Sr2TaMoO6 (Fm-3m) by r²SCAN → mean spins with what they induce (Mo) 2.78 μB